First-principles data

Compound & Space group & Theory & Resistivity times mean free path along worst axis [×10⁻¹⁶ Ω m²] & Spin polarisation of current [%] \\
\hline
CrNiP & P-62m & r²SCAN & 45.2 & 47 \\